DFT results

Crystal  Space group  Method  Average QTAIM atomic volume of Fe [Å^3]  Average QTAIM atomic volume of Co [Å^3]  Average QTAIM atomic volume of Ru [Å^3]  Average QTAIM atomic volume of P [Å^3]
orthorhombic Fe2CoRuP2  No. 26  r2SCAN meta-GGA  9.7  9.5  13.7  12.6